Computed values

Within ωB97M-V/C-PCM//B3LYP-D4, breaking of the Si–O bond in the SiO2 model compound Si(OSiH3)2F-OSiH3 by HF combined with H3PO4 under aqueous conditions (3 further explicit waters, etchant at 1 mol/L, its parts already together, associative path) (remark: this method missed its lab check) is found to have a maximum Gibbs energy rise from the reactants or any minimum to a later transition state at 25 °C of 71.3 kJ/mol and a base-10 logarithm of the per-bond Eyring rate in s⁻¹ at 25 °C and a pre-associated etchant concentration of 1 mol L⁻¹ of 0.3.

the reaction of the OH⁻ ion with Ge(SiH3)2F-H (a cluster model of SiGe) in water that breaks the Ge-H bond (3 further explicit waters, etchant at 1 mol/L, associative path) was studied in LC-ωPBE-D3(BJ)/SMD//B3LYP-D4 (remark: this method missed its lab check; ωB97M-V's barriers for Ge and SiGe are far above those from measured etch rates), where its maximum Gibbs energy rise from the reactants or any minimum to a later transition state at 25 °C equals 104.2 kJ/mol and its base-10 logarithm of the per-bond Eyring rate in s⁻¹ at 25 °C and an etchant concentration of 1 mol L⁻¹ equals -5.5.

Within PBE0-D3(BJ)/SMD//B3LYP-D4, the cleavage of the Sn–O bond of the tin silicate cluster model Sn(OH)3-OSi(OH)3 by HF2⁻ in water (3 further explicit waters, etchant at 1 mol/L, a path on which the metal first binds the new group) (remark: this method missed its lab check; the metal has fewer neighbors than in many solids, so may react far more easily than its film; the metal may hold too few waters; ωB97M-V's barriers on metals are below measured ones; forms with a further bridge, which can be much lower, were left out) is found to have a maximum Gibbs energy rise from the reactants or any minimum to a later transition state at 25 °C of 44.6 kJ/mol and a base-10 logarithm of the per-bond Eyring rate in s⁻¹ at 25 °C and an etchant concentration of 1 mol L⁻¹ of 5.0.

the aqueous cleavage of the Si-H bond of Si(OSiH3)(SiH3)(OH)-H (a cluster model of silicon with oxygen) by HF2⁻ (3 further explicit waters, etchant at 1 mol/L, associative path) was studied in LC-ωPBE-D3(BJ)/SMD//B3LYP-D4 (remark: this method missed its lab check), where its maximum Gibbs energy rise from the reactants or any minimum to a later transition state at 25 °C equals 53.0 kJ/mol and its base-10 logarithm of the per-bond Eyring rate in s⁻¹ at 25 °C and an etchant concentration of 1 mol L⁻¹ equals 3.5.

Within DLPNO-CCSD(T)/CBS//B3LYP-D4 plus ωB97M-V/SMD solvation, the aqueous oxidation of the Si-Si bond of SiH2(OH)-SiH2CH3 (a cluster model of carbon-doped silicon) by HO2⁻ (3 further explicit waters, etchant at 1 mol/L, multistep oxidation) (remark: this method missed its lab check) is found to have a maximum Gibbs energy rise from the reactants or any minimum to a later transition state at 25 °C of 32.7 kJ/mol and a base-10 logarithm of the per-bond Eyring rate in s⁻¹ at 25 °C and an etchant concentration of 1 mol L⁻¹ of 7.1.

the reaction Ge(OH)3-GeH3 + H2O (Ge-Ge cleavage, aqueous, Ge cluster model) (3 further explicit waters, in pure water, associative path) was studied in ωB97M-V/SMD//B3LYP-D4 (remark: this method missed its lab check; ωB97M-V's barriers for Ge and SiGe are far above those from measured etch rates), where its maximum Gibbs energy rise from the reactants or any minimum to a later transition state at 25 °C equals 160.3 kJ/mol and its base-10 logarithm of the per-bond Eyring rate (s⁻¹) in neat water at 25 °C equals -15.3.

Si–H bond cleavage in the silicon cluster model SiH(SiH3)2-H by H2F3⁻ in aqueous solution (3 further explicit waters, etchant at 1 mol/L, associative path) was studied in PBE0-D3(BJ)/SMD//B3LYP-D4 (remark: this method missed its lab check), where its maximum Gibbs energy rise from the reactants or any minimum to a later transition state at 25 °C equals 74.0 kJ/mol and its base-10 logarithm of the per-bond Eyring rate in s⁻¹ at 25 °C and an etchant concentration of 1 mol L⁻¹ equals -0.2.

Ga-N bond breaking by HCl(aq) in GaN modeled as a GaCl2(H2O)-NH2 cluster (3 further explicit waters, etchant at 1 mol/L, its parts already together, a path on which the metal first binds the new group) was studied in PBE0-D3(BJ)/SMD//B3LYP-D4 (remark: this method missed its lab check; the metal has fewer neighbors than in many solids, so may react far more easily than its film; the metal may hold too few waters; ωB97M-V's barriers on metals are below measured ones), where its maximum Gibbs energy rise from the reactants or any minimum to a later transition state at 25 °C equals 50.9 kJ/mol and its base-10 logarithm of the per-bond Eyring rate in s⁻¹ at 25 °C and a pre-associated etchant concentration of 1 mol L⁻¹ equals 3.9.